Computed values

Compound; Symmetry; System; Method; Remark; γ_surf [J/m2]
Zr2Co2PSb; No. 160; (11-20) surface, thickness t = 4.2 Å; SevenNet-l3i5 (machine-learned potential); -; 1.5
MgSiO3; No. 161; (11-20) surface, thickness t = 7.3 Å; LDA; doubtful: it includes the strain energy of another functional's geometry; 1.6
TiNbGe4; F222; (110) surface, 8.6 Å film; r2SCAN; doubtful: it includes the strain energy of another functional's geometry; 1.8
orthorhombic ZnGeN2; Pna21; (100) surface, 13.8 Å film; PBE; -; 1.6